[LAK on r²SCAN geometries] a-InGaZnO4, In atom (with a share of the trapped electrons; neighbours O at 2.10, 2.17, 2.31 and 2.33 Å; nearest metal Zn at 2.57 Å; 1.66 Å from the defect) at an O vacancy (charge 0; the missing O was bonded to 3 In and 1 Zn; nearest metals In at 1.7 Å, Zn at 1.7 Å, In at 2.3 Å, In at 2.6 Å and Ga at 3.6 Å) (remark: such values missed their lab check, which had only other elements; a learned potential made the glass): ¹¹⁵In C_Q = -305 MHz, EFG asymmetry parameter η = 0.49